Within r2SCAN+rVV10, a surface Hf atom (bonded to 6 O, and to Cl of the adsorbate; 1.1 Å below the adsorbate-free surface's top heavy atom; one of 2 alike) beside intact adsorbed TaCl5 on bare, unpassivated (1̄11) surface of the monoclinic polymorph of HfO₂ (adsorbed at a surface density of 0.76 × 10¹⁴ per cm²) is found to have a d_min(Hf–O) of 2.07 angstrom, a d_max(Hf–O) of 2.25 angstrom and a Hf–Cl(ads) bond length of 2.68 angstrom.